First-principles data

compound, space group, case, method, remark, result
GeRuTa, "P-6m2, #187", "(11-20) facet, film thickness 4.3 Å", GAM, doubtful, "near-Fermi-level density of states (DOS, window half-width ≈ 0.2 eV) 1.218 states/eV per atom"
Ge6Rh7Sc4, "Im-3m, #229", -, r2SCAN+D3(BJ)+SOC, -, "near-Fermi-level density of states (DOS, window half-width ≈ 0.4 eV) 0.406 states/eV per atom"
Li3Ba2NbN4, C2/c, "(001) surface, 4.8 Å film", r2SCAN, -, γ_surf 0.82 J m-2
ScAl2, P63/mmc, "Y substituting for Sc, 1 in 12", PBEsol, -, "near-Fermi-level density of states (DOS, window half-width ≈ 0.4 eV) 0.596 states/eV per atom"
AuBi2Mg6, "P-62m, #189", "(10-10) facet, film thickness 19.8 Å", r2SCAN, doubtful, E_vac − E_F 3.73 eV
CoNb, "P63/mmc, #194", "(10-10) facet, film thickness 12.9 Å", HSE06, doubtful: it includes the strain energy of another functional's geometry, γ_surf 2.83 J m-2
Fe6NbTa, "P4/mmm, #123", -, OFR2, -, magnetization M 0.75 μB/atom
CoIn2, "I4/mcm, #140", "(101) facet, film thickness 4.2 Å", HSE06, -, calculated VBM–CBM gap 0.34 eV
Ba2O6SeSr, "Fm-3m, #225", "H atom occupying an O lattice site (HO), 1 in every 24 substituted", PBEsol, -, substitutional energy 3.81 eV
N2TaW, "Cmc21, #36", -, r2SCAN, -, "near-Fermi-level density of states (DOS, window half-width ≈ 0.4 eV) 0.398 states/eV per atom"
Au2GaScZn2, "P-3m1, #164", "(11-20) facet, film thickness 4.5 Å", HSE06, doubtful: it includes the strain energy of another functional's geometry, γ_surf 0.92 J m-2
Ba3Br4Cd4Sb4Sr, "Pm, #6", -, r2SCAN, doubtful: it includes the strain energy of another functional's geometry, enthalpy of mixing ΔH_mix from the R-3m end members SrCdSbBr and BaCdSbBr -1.005 meV atom⁻¹
Ru2RhAl3, P-3m1, "neutral Rh vacancy, 36-atom cell", TM, -, "near-Fermi-level density of states (DOS, window half-width ≈ 0.4 eV) 0.520 states/eV per atom"
ScCo2, Fd-3m, "neutral Sc vacancy, 24-atom cell", HSEsol, "doubtful: the cells may be in different spin or electronic states, so their differences needn't come from the stated change", "near-Fermi-level density of states (DOS, window half-width ≈ 0.4 eV) 0.343 states/eV per atom; spin polarization near the Fermi level -8.98 %; net spin magnetic moment per cell 21.52 μ_B; maximum local spin moment 2.040 μ_B"
Cr2N5Zr3, "C2/m, #12", "(100) facet, film thickness 17.5 Å", r2SCAN, -, magnetization M 0.59 μB/atom
Au2Ba3P4Zn2, "P-3m1, #164", "neutral Ba vacancy (VBa) (next to 6 Au and 6 P), cell size N_atoms = 33", r2SCAN+SOC, -, "near-Fermi-level density of states (DOS, window half-width ≈ 0.4 eV) 0.129 states/eV per atom"
Bi2LaSb2, "Cmcm, #63", "(100) facet, film thickness 9.0 Å", HSE06, -, calculated VBM–CBM gap 0.00 eV
Co4Ti5W, "P4/mmm, #123", "(110) facet, film thickness 8.5 Å", HSE06, -, "near-Fermi-level density of states (DOS, window half-width ≈ 0.2 eV) 0.530 states/eV per atom"
AsSe2, "C2, #5", "two-dimensional structure, N = 2 layers", HSE03, -, calculated direct band gap 2.244 eV
Ba2O4Sc, "I4/mmm, #139", "(001) facet, film thickness 6.6 Å", r2SCAN+rVV10, -, E_vac − E_F 4.27 eV
AlSn2Zr5, "C2/c, #15", -, HISS, -, "near-Fermi-level density of states (DOS, window half-width ≈ 0.4 eV) 0.681 states/eV per atom"
Ca4Zn2Al, R-3m, "(0001) surface, 8.4 Å film", r2SCAN, -, "near-Fermi-level density of states (DOS, window half-width ≈ 0.2 eV) 0.617 states/eV per atom"
As3Ga6P2Sb, "Pm, #6", "Pb atom occupying a Ga lattice site (PbGa) (next to 1 As and 3 P), 1 in every 12 substituted", r2SCAN, -, substitutional energy 1.77 eV
Ba2Hf2O7Sr, "I4/mmm, #139", "neutral Sr on the Hf site (SrHf), cell size N_atoms = 24", r2SCAN, -, net spin magnetic moment per cell 2 μ_B; maximum local spin moment 0.381 μ_B